Compound, Space group, System, observed, Theory, Remark, Result
tetragonal perovskite TiPbO3, -, -, "a = 3.902, c = 4.143 Å (tetragonal perovskite)", DFT (PBEsol), doubtful, lattice constant c 4.258 Å
InAl3P2As2, Pm, "Sn substituting for P (next to 3 Al and 1 In), under +2.4% of biaxial strain in the (001) plane ({0001} on the underlying hexagonal axes), 1 in 8", -, DFT (r2SCAN), -, largest spin moment on one atom 0.203 μB
(11-20) MnSb surface, "P63/mmc, hexagonal", slab thickness = 6.0 Å, -, DFT (PBEsol), -, mean distance to the nearest neighbour 2.657 Å; distance between the film's outermost nuclei 4.101 Å; shortest distance between two atoms 2.628 Å
(010) NbTaO5 surface, "P21/m, monoclinic", slab thickness = 7.7 Å, -, MACE-MPA-0 (machine-learned potential), -, surface energy 0.60 J/m2
TiZrSe4, "P2/m, monoclinic", "ultrathin sheet, 1L", -, DFT (LDA), -, work function 5.54 eV
galena (PbS), -, "(001) surface, slab thickness = 11.8 Å", PbS (Fm-3m): electron affinity 4.6 eV (300 K), HSEsol, -, electron affinity 3.12 eV
Hg2Cd2SeTe3, "P3m1, trigonal", -, -, PET-OMat-S (machine-learned potential), -, elastic constant C44 11.23 GPa; Poisson's ratio (Hill average) 0.335; longitudinal speed of sound in a polycrystal 2.855 km/s; transverse speed of sound in a polycrystal 1.423 km/s; elastic Debye temperature 145.2 K
(100) AlYSi surface, "Cmcm, orthorhombic", slab thickness = 8.0 Å, -, DFT (PBE), -, density of states within about 0.2 eV of the Fermi level 0.473 states/eV per atom
VAsBr, P3m1, "sheet, 1 layer", -, PBE+D3(BJ), doubtful, work function 4.29 eV
Pd5ScI2, "I4/mmm, tetragonal", "ultrathin sheet, 1L", -, PBE+D3(BJ), -, calculated band gap 0.00 eV
(100) CrCTe surface, "Pmn21, orthorhombic", slab thickness = 8.5 Å, -, AM05, doubtful: it includes the strain energy of another functional's geometry, surface energy 0.63 J/m2
scotlandite (PbSO3), -, "(010) surface, slab thickness = 8.1 Å", -, DFT (r2SCAN), -, electron affinity 3.30 eV